Computed values

formula & system & functional & remark & result \\
\hline
glassy InGaZnO$_{4}$ & O atom (bonded to 2 Ga and 1 Zn; 3.75 Å from the defect) at interstitial H (charge +1; as a hydroxyl; nearest metals Ga at 2.4 Å, Zn at 2.6 Å, Ga at 2.6 Å, Ga at 3.1 Å and Zn at 3.1 Å) & LAK on r2SCAN geometries & such values missed their lab check; a learned potential made the glass; the sign means little, as η is near 1 & quadrupole coupling C_Q of ¹⁷O -3.66 MHz \\
amorphous indium-gallium oxide (1:1 In:Ga) & O atom (bonded to 3 In and 1 Ga; 3.82 Å from the defect) at interstitial H (charge +1; as a hydroxyl; nearest metals In at 2.6 Å, Ga at 2.8 Å, In at 2.8 Å, Ga at 3.0 Å and Ga at 3.0 Å) & HSE06 on r2SCAN geometries & such values missed their lab check; a learned potential made the glass; the sign means little, as η is near 1 & quadrupole coupling C_Q of ¹⁷O 2.53 MHz \\
amorphous In-Ga-Zn oxide (In:Ga:Zn = 5:1:6) & O atom (bonded to 2 In and 1 Ga at 1.85 to 2.26 Å), defect-free, quenched sample 3 & LAK on r2SCAN geometries & such values missed their lab check; a learned potential made the glass & quadrupole coupling C_Q of ¹⁷O -4.69 MHz \\
amorphous 1:3:2 indium-gallium-zinc oxide & O atom (bonded to 1 In, 1 Ga and 1 Zn; 3.24 Å from the defect) at an O vacancy holding one H (charge +1; as H on metal; the missing O was bonded to 1 In and 2 Ga; nearest metals Ga at 1.8 Å, In at 2.1 Å, Ga at 2.8 Å, Ga at 3.2 Å and Ga at 3.2 Å) & r2SCAN & such values missed their lab check; a learned potential made the glass & quadrupole coupling C_Q of ¹⁷O 5.87 MHz; field-gradient asymmetry η 0.59 \\
amorphous 2:1:1 indium-gallium-zinc oxide & O atom (bonded to 1 In, 1 Ga and 1 Zn at 1.94 to 2.10 Å), defect-free, quenched sample 1 & LAK on r2SCAN geometries & such values missed their lab check; a learned potential made the glass & quadrupole coupling C_Q of ¹⁷O -2.18 MHz \\
amorphous gallium-zinc oxide (5:1 Ga:Zn) & O atom (bonded to 3 Ga and 1 Zn; to 2 Ga and 1 Zn without the defect; 2.32 Å from the defect) at interstitial H (charge +1; as a hydroxyl; nearest metals Ga at 2.3 Å, Ga at 2.4 Å, Ga at 2.5 Å, Ga at 2.5 Å and Ga at 3.1 Å) & r2SCAN & such values missed their lab check; a learned potential made the glass; the sign means little, as η is near 1 & quadrupole coupling C_Q of ¹⁷O -2.30 MHz; field-gradient asymmetry η 0.98 \\
amorphous 3:2:1 indium-gallium-zinc oxide & O atom (bonded to 1 In, 1 Ga and 1 Zn; to 2 In, 1 Ga and 1 Zn without the defect; 3.60 Å from the defect) at interstitial H (charge -1; as a hydroxyl; nearest metals Zn at 2.6 Å, Ga at 2.6 Å, In at 2.8 Å, Ga at 2.9 Å and Zn at 3.3 Å) & HSE06 on r2SCAN geometries & such values missed their lab check; a learned potential made the glass; metals trap two of the electrons, and in HSE06 such forms are almost never as stable as charge +1; includes a lasting rearrangement of the glass & quadrupole coupling C_Q of ¹⁷O 5.12 MHz \\
amorphous 4:2:3 indium-gallium-zinc oxide & O atom (bonded to 3 In and 1 Zn; 3.03 Å from the defect) at an O vacancy holding one H (charge +1; as H on metal; the missing O was bonded to 1 In, 1 Ga and 2 Zn; nearest metals Zn at 1.9 Å, Zn at 2.0 Å, Ga at 2.9 Å, Ga at 3.0 Å and In at 3.7 Å) & HSE06 on r2SCAN geometries & such values missed their lab check; a learned potential made the glass; includes a lasting rearrangement of the glass & quadrupole coupling C_Q of ¹⁷O 2.78 MHz \\
amorphous Ga-Zn oxide (Ga:Zn = 2:1) & O atom (bonded to 3 Ga at 1.85 to 1.89 Å), defect-free, quenched sample 2 & HSE06 on r2SCAN geometries & such values missed their lab check; a learned potential made the glass & quadrupole coupling C_Q of ¹⁷O 6.41 MHz \\
amorphous indium-gallium oxide (3:1 In:Ga) & O atom (bonded to 2 In and 1 Ga; 3.39 Å from the defect) at an O vacancy holding one H (charge -1; as H on metal; the missing O was bonded to 3 In and 1 Ga; nearest metals In at 2.1 Å, Ga at 2.2 Å, In at 2.5 Å, In at 2.7 Å and In at 3.7 Å) & LAK on r2SCAN geometries & such values missed their lab check; a learned potential made the glass; it may ionize in a larger cell; metals trap two of the electrons, and in HSE06 such forms are almost never as stable as charge +1 & quadrupole coupling C_Q of ¹⁷O 5.45 MHz \\
amorphous In-Zn oxide (In:Zn = 1:3) & O atom (bonded to 5 Zn; to 4 Zn without the defect; 2.61 Å from the defect) at interstitial H (charge -1; as H on metal; nearest metals Zn at 1.7 Å, Zn at 1.8 Å, Zn at 2.5 Å, Zn at 2.6 Å and Zn at 3.0 Å) & r2SCAN & such values missed their lab check; a learned potential made the glass; usually not the lowest form at this charge; includes a lasting rearrangement of the glass & quadrupole coupling C_Q of ¹⁷O 0.66 MHz; field-gradient asymmetry η 0.57 \\
amorphous 4:1:1 indium-gallium-zinc oxide & O atom (bonded to 3 In and 1 Ga; 2.54 Å from the defect) at an O vacancy holding one H (charge +1; as H on metal; the missing O was bonded to 2 In and 1 Ga; nearest metals In at 2.0 Å, In at 2.2 Å, Ga at 2.9 Å, In at 3.3 Å and In at 3.9 Å) & LAK on r2SCAN geometries & such values missed their lab check; a learned potential made the glass; includes a lasting rearrangement of the glass & quadrupole coupling C_Q of ¹⁷O 2.07 MHz \\